Au<sub>4</sub>Li [R-3m] / DFT-PBE / density of electronic states g(E) within roughly 0.2 eV on either side of the Fermi level 0.282 states/eV per atom
As<sub>4</sub>La<sub>3</sub>Pt<sub>3</sub> [I-43d] / DFT-PBEsol / density of electronic states g(E) within roughly 0.4 eV on either side of the Fermi level 0.786 states/eV per atom
ordered In<sub>0.5</sub>Al<sub>0.5</sub>As<sub>0.5</sub>Sb<sub>0.5</sub> [P3m1], +0.75% biaxial strain parallel to (10-10) / DFT-PBEsol / calculated band gap E<sub>g</sub> 0.00 eV
Co<sub>6</sub>GeSiTa [P-6], FM / DFT-PBE / density of electronic states g(E) within roughly 0.2 eV on either side of the Fermi level 1.089 states/eV per atom / electron spin polarization in an energy window around E<sub>F</sub> -29.48 % / largest single-site spin moment (m<sub>max</sub>) 0.615 Bohr magnetons
Hf3NbO8 [Amm2] / WC / atomic volume 10.8 Å^3/atom
Mn3Si [Fm-3m] / DFT-PBEsol (remark: doubtful) / calculated density 7.360 g/cm3 / average nearest-neighbor distance 2.418 Å / unit-cell edge length a 5.584 Å / average nearest-neighbor distance at the 12-coordinate Si site 2.542 Å [experimental value: density 6.6 g/cm³ (cubic, theoretical density), a = 5.722 Å (BiF3 type, superstructure cell)]
CN<sub>7</sub>Zr<sub>8</sub> [C2/m], under uniaxial strain of +1.2% in the [100] direction / DFT-PBE / atomic volume 12.3 Å^3/atom
dizirconium silicide (Zr<sub>2</sub>Si) [I4/mcm], (001)-plane biaxial strain: +4.5%, cell clamped out of plane / revPBE / density of electronic states g(E) within roughly 0.2 eV on either side of the Fermi level 0.492 states/eV per atom
ordered Si<sub>0.125</sub>Ge<sub>0.875</sub> [Pmm2] / hybrid DFT (HSE06) (remark: doubtful: the step to a band edge, which was taken from another method's bands, may not hold here) / calculated band gap E<sub>g</sub> 0.65 eV
ordered Hf<sub>0.5</sub>Ti<sub>0.5</sub>C [R-3m] / optB88-vdW / density of electronic states g(E) within roughly 0.2 eV on either side of the Fermi level 0.145 states/eV per atom
Ge13Si3 [Cm], -1% uniaxial strain along [010] / HSE06@PBE / calculated band gap E<sub>g</sub> 0.70 eV
rhombohedral bismuth iron aluminum oxide (BiFe2AlO6) [R3, No. 146] / DFT-PBE / hole effective mass (harmonic mean over directions) 1.565 mₑ / largest single-site spin moment (m<sub>max</sub>) 3.490 Bohr magnetons
Ge3SiO8 [C2/m] / DFT-PBEsol / atomic volume 9.0 Å^3/atom
MgO<sub>6</sub>Sn<sub>5</sub> [Cm] / r2SCAN+rVV10 / hole effective mass (harmonic mean over directions) 0.817 mₑ
As<sub>2</sub>B<sub>3</sub>In<sub>2</sub>N<sub>3</sub> [R3m], at 6 gigapascals / DFT (LDA) (remark: doubtful) / density of electronic states g(E) within roughly 0.2 eV on either side of the Fermi level 0.168 states/eV per atom
NbO<sub>8</sub>TiV<sub>2</sub> [Pmmm], under uniaxial strain of +0.8% in the [100] direction / SevenNet-l3i5 (machine-learned potential) / energy relative to the unstrained structure 0.537 meV atom⁻¹ / stress along the uniaxial loading direction (positive for tension) 1.933 GPa